Computed values

RbKNaSb (space group P-3m1) was studied in DSH+SOC, where its calculated smallest direct gap equals 1.142 eV.